Calculated properties

intermetallic HfTiLi₂ (P4mm, No. 99) was studied in MACE-MPA-0 (machine-learned potential), where its bulk modulus B_0 equals 39 GPa. Within r2SCAN meta-GGA, the hafnium zirconium boride HfZrB₄ (Pmma, No. 51) (superlattice, 2/2 stacking) is found to have a formation energy of -1.07 eV/atom. Within DFT-LDA, In2TeSeH2 (P-6m2) is found to have a density of states within about 0.2 eV of the Fermi energy of 0.342 states/eV per atom. CsCl-type MnZn (fixed MnAl cell) was studied in HSE06 hybrid DFT, where its density of states within about 0.2 eV of the Fermi energy equals 0.282 states/eV per atom, its spin polarization around the Fermi energy equals -26.03 % and its maximum atom-resolved spin moment equals 4.234 Bohr magnetons. Experimentally, unstrained Mn0.50Zn0.50 (alloy, β1, CsCl type, Pm-3m) has an ordered moment of 3.4 μB (for Mn, canted, total Mn moment, neutron diffraction).